First-principles data

compound; symmetry; theory; γ_surf [J/m2]
BiPdBaH (011̄1); P3m1, no. 156; r2SCAN+rVV10; 0.6